Calculated properties

Compound	Case	Method	Remark	Result
individual Ir adatom on Au(111) at +1.5% (tensile) in-plane biaxial strain	-	r²SCAN+rVV10	not checked against measurements; functionals disagree on its spin	hopping barrier along the easiest diffusion direction 0.120 eV; activation energy for adatom exchange with a surface atom 0.579 eV
amorphous indium zinc oxide with an atomic In:Zn ratio of 1:3	In atom (with a share of the trapped electrons; neighbours O at 2.21, 2.23, 2.27 and 2.42 Å; nearest metal Zn at 2.75 Å; 1.99 Å from the defect) at an O vacancy holding one H (charge -1; as H on metal; the missing O was bonded to 1 In and 3 Zn; nearest metals Zn at 1.3 Å, In at 2.0 Å, Zn at 2.1 Å, Zn at 2.3 Å and Zn at 3.1 Å)	LAK ΔSCF on r²SCAN geometries	not checked against measurements; a learned potential made the glass; it may ionize in a larger cell; metals trap two of the electrons, and in HSE06 such forms are almost never as stable as charge +1; without the cell's charged background, about 0.2 eV higher per unit of positive charge	ΔEB(In 3d) with respect to the pristine-film In average -0.20 eV